Calculated properties

## an isolated pair of neutral Ag and Sn atoms, lowest electronic state found, head-on collision, by centre-of-mass energy
scalar-relativistic LDA results
remark: not checked against measurements
distance of closest approach at 1 eV: 1.951 Å
distance of closest approach at 3 eV: 1.865 Å
distance of closest approach at 10 eV: 1.694 Å
distance of closest approach at 30 eV: 1.483 Å
distance of closest approach at 100 eV: 1.221 Å
distance of closest approach at 300 eV: 0.969 Å

## free pair of neutral niobium and technetium atoms, lowest electronic state found, head-on collision, by centre-of-mass energy
scalar-relativistic LDA results
remark: not checked against measurements
distance of closest approach at 1 eV: 1.518 Å
distance of closest approach at 3 eV: 1.490 Å
distance of closest approach at 10 eV: 1.417 Å
distance of closest approach at 30 eV: 1.292 Å
distance of closest approach at 100 eV: 1.098 Å
distance of closest approach at 300 eV: 0.898 Å

## free pair of neutral phosphorus and copper atoms, lowest electronic state found, head-on collision, by centre-of-mass energy
scalar-relativistic Hartree-Fock results
remark: not checked against measurements
distance of closest approach at 1 eV: 1.826 Å
distance of closest approach at 3 eV: 1.665 Å
distance of closest approach at 10 eV: 1.413 Å
distance of closest approach at 30 eV: 1.150 Å
distance of closest approach at 100 eV: 0.886 Å
distance of closest approach at 300 eV: 0.686 Å

## free pair of neutral carbon and rubidium atoms, lowest electronic state found, head-on collision, by centre-of-mass energy
scalar-relativistic LDA results
remark: not checked against measurements
distance of closest approach at 1 eV: 1.699 Å
distance of closest approach at 3 eV: 1.531 Å
distance of closest approach at 10 eV: 1.296 Å
distance of closest approach at 30 eV: 1.071 Å
distance of closest approach at 100 eV: 0.826 Å
distance of closest approach at 300 eV: 0.596 Å

## free pair of neutral rhodium and rhenium atoms, lowest electronic state found, head-on collision, by centre-of-mass energy
scalar-relativistic r2SCAN results
remark: not checked against measurements
distance of closest approach at 300 eV: 0.950 Å
distance of closest approach at 1000 eV: 0.725 Å
distance of closest approach at 3000 eV: 0.533 Å

## an isolated pair of neutral Br and Mo atoms, lowest electronic state found, head-on collision, by centre-of-mass energy
scalar-relativistic PBE0 results
remark: not checked against measurements
distance of closest approach at 1000 eV: 0.633 Å
distance of closest approach at 3000 eV: 0.4561 Å

## free pair of neutral rhodium and gold atoms, lowest electronic state found, head-on collision, by centre-of-mass energy
scalar-relativistic MP2 results
remark: not checked against measurements
distance of closest approach at 1 eV: 1.958 Å
distance of closest approach at 3 eV: 1.867 Å
distance of closest approach at 10 eV: 1.690 Å
distance of closest approach at 30 eV: 1.480 Å
distance of closest approach at 100 eV: 1.218 Å

## free pair of neutral palladium and lanthanum atoms, lowest electronic state found, head-on collision, by centre-of-mass energy
scalar-relativistic Hartree-Fock results
remark: not checked against measurements
distance of closest approach at 1 eV: 2.029 Å
distance of closest approach at 3 eV: 1.896 Å
distance of closest approach at 10 eV: 1.683 Å
distance of closest approach at 30 eV: 1.464 Å
distance of closest approach at 100 eV: 1.209 Å
distance of closest approach at 300 eV: 0.979 Å

## Br + Br system (two neutral atoms in free space), lowest electronic state found, head-on collision, by centre-of-mass energy
scalar-relativistic Hartree-Fock results
remark: not checked against measurements
distance of closest approach at 1 eV: 1.935 Å
distance of closest approach at 3 eV: 1.822 Å
distance of closest approach at 10 eV: 1.627 Å
distance of closest approach at 30 eV: 1.399 Å
distance of closest approach at 100 eV: 1.113 Å
distance of closest approach at 300 eV: 0.847 Å

## an isolated pair of neutral Mn and Ir atoms, lowest electronic state found, head-on collision, by centre-of-mass energy
scalar-relativistic PBE0 results
remark: not checked against measurements; lacks spin-orbit coupling, which matters here
distance of closest approach at 1 eV: 1.740 Å
distance of closest approach at 3 eV: 1.652 Å
distance of closest approach at 10 eV: 1.479 Å
distance of closest approach at 30 eV: 1.286 Å
distance of closest approach at 100 eV: 1.061 Å

## free pair of neutral gallium and germanium atoms, lowest electronic state found, head-on collision, by centre-of-mass energy
scalar-relativistic Hartree-Fock results
remark: not checked against measurements
distance of closest approach at 1000 eV: 0.575 Å
distance of closest approach at 3000 eV: 0.4003 Å

## free pair of neutral zinc and germanium atoms, lowest electronic state found, head-on collision, by centre-of-mass energy
scalar-relativistic MP2 results
remark: not checked against measurements
distance of closest approach at 1 eV: 1.868 Å
distance of closest approach at 3 eV: 1.726 Å
distance of closest approach at 10 eV: 1.498 Å
distance of closest approach at 30 eV: 1.256 Å
distance of closest approach at 100 eV: 1.003 Å
distance of closest approach at 300 eV: 0.795 Å

## an isolated pair of neutral Si and Rh atoms, lowest electronic state found, head-on collision, by centre-of-mass energy
scalar-relativistic LDA results
remark: not checked against measurements
distance of closest approach at 1 eV: 1.521 Å
distance of closest approach at 3 eV: 1.477 Å
distance of closest approach at 10 eV: 1.369 Å
distance of closest approach at 30 eV: 1.207 Å
distance of closest approach at 100 eV: 0.986 Å
distance of closest approach at 300 eV: 0.761 Å

## free pair of neutral iron and antimony atoms, lowest electronic state found, head-on collision, by centre-of-mass energy
scalar-relativistic PBE0 results
remark: not checked against measurements
distance of closest approach at 1000 eV: 0.616 Å
distance of closest approach at 3000 eV: 0.4418 Å

## an isolated pair of neutral P and Sc atoms, lowest electronic state found, head-on collision, by centre-of-mass energy
scalar-relativistic LDA results
remark: not checked against measurements
distance of closest approach at 1 eV: 1.628 Å
distance of closest approach at 3 eV: 1.560 Å
distance of closest approach at 10 eV: 1.397 Å
distance of closest approach at 30 eV: 1.178 Å
distance of closest approach at 100 eV: 0.931 Å
distance of closest approach at 300 eV: 0.683 Å

## free pair of neutral helium and neon atoms, lowest electronic state found, head-on collision, by centre-of-mass energy
scalar-relativistic ωB97M-V results
remark: the same calculation in r2SCAN missed its lab check on noble gases' repulsion below 80 eV
distance of closest approach at 1 eV: 1.545 Å
distance of closest approach at 3 eV: 1.293 Å
distance of closest approach at 10 eV: 1.007 Å
distance of closest approach at 30 eV: 0.715 Å
distance of closest approach at 100 eV: 0.4139 Å
distance of closest approach at 300 eV: 0.2607 Å